Simulation summary

tetragonal Fe2B (I4/mcm), Al substituting for B, 1 in 8 by HSE (remark: doubtful: it includes the strain energy of another functional's geometry) → substitution energy 1.4 eV
BaSrPtGe(11-20) slab (R3m), film thickness 8.8 Å by SevenNet-l3i5 (machine-learned potential) → surface energy 0.5 J/m²
Pd14CuBi (Amm2), neutral Pd monovacancy (V_Pd) (site 5 of 7), 32-atom cell, μi = μi(pure element) by r2SCAN+SOC (remark: doubtful: it includes the strain energy of another functional's geometry) → formation energy 1.3 eV
TiPd2In(10-10) slab (P6_3/mmc), film thickness 11.4 Å by DFT-LDA → work function 4.6 eV
B₆C (R3̄m), Zn dopant on a B site (next to 1 C), 1 of 48 replaced by SCAN+rVV10 → density of states within about 0.4 eV of the Fermi level 0.118 states/eV per atom
La2Sc2In2O (I4/mmm), Ge-on-In substitution (Ge_In), 1/10 substitution by r²SCAN → lattice constant a 4.525 Å, lattice constant c 16.80 Å, mean distance from the doped site to its 9 nearest neighbours 3.152 Å, change in volume per atom -1.308 %
beta-B3Si, Fe-on-B substitution (Fe_B) (site 2 of 4), 1/48 substitution by r2SCAN+rVV10 → net spin moment of the cell 1 μB, largest spin moment on one atom 0.998 μB
Au2Cu(001) slab (I4/mmm), film thickness 5.7 Å by r²SCAN → density of states within about 0.2 eV of the Fermi level 0.271 states/eV per atom
KTaO3 (R-3), neutral K vacancy, 40-atom cell, from the pure elements by HSE (remark: doubtful: it includes the strain energy of another functional's geometry) → formation energy 5.5 eV
Hf4CN(100) slab (I4_1md), film thickness 3.8 Å by r²SCAN → surface energy 2.4 J/m²
PtTa2S4Se2 (C2/m) by DFT-LDA → density of states within about 0.2 eV of the Fermi level 0.170 states/eV per atom
Pd4Se (Fdd2) by GGA-PBEsol → density of states within about 0.4 eV of the Fermi level 0.715 states/eV per atom
ordered Ta0.8Nb0.2Mo(110) slab (P4/mmm), film thickness 4.5 Å by HSE → calculated band gap 0.0 eV
Co3Ag2Cu2(11-20) slab (R3m), film thickness 5.2 Å by GGA-PBEsol → surface energy 1.7 J/m²
La2PtSi2 (C2/m), (010) surface, 6.4 Å film by TM → work function 3.4 eV
Nb2Ti3C5(100) slab (C2/m), film thickness 13.3 Å by r²SCAN → work function 3.9 eV
MgZn7S5Se3 (P3m1), As-on-S substitution (As_S) (site 5 of 5), 1/15 substitution by r²SCAN → lattice constant a 3.902 Å, lattice constant c 25.77 Å, mean distance from the doped site to its 4 nearest neighbours 2.453 Å, change in volume per atom 0.609 %
ZnIn2SnSb4 (I-42m) by PET-MAD-S 1.6 (machine-learned potential) → elastic constant C44 29.49 GPa, Poisson's ratio (Hill average) 0.282, longitudinal speed of sound in a polycrystal 3.567 km/s, transverse speed of sound in a polycrystal 1.965 km/s, elastic Debye temperature 202.9 K
InGa2Al4P7 (Imm2), neutral Ga monovacancy (V_Ga) (site 1 of 2), 28-atom simulation cell by r2SCAN+rVV10 → calculated widest gap near the Fermi level 0.692 eV, calculated gap between filled and empty levels 0.000 eV
MnFeAl12 (Amm2), neutral H interstitial defect (H_i), 28-atom cell, μi = μi(pure element) by rev-vdW-DF2 (remark: doubtful: it includes the strain energy of another functional's geometry) → formation energy 0.4 eV
TaRh4Al5 (P4/mmm), (110) surface, 4.2 Å film by r²SCAN → work function 4.6 eV
Y5Ge3 (Fmmm) by r²SCAN → density of states within about 0.4 eV of the Fermi level 0.879 states/eV per atom
InNbO4 (I41/a) by GGA-PBEsol → formation energy -2.3 eV per atom
VAu (P4/nmm) by HSE12s → density of states within about 0.4 eV of the Fermi level 0.677 states/eV per atom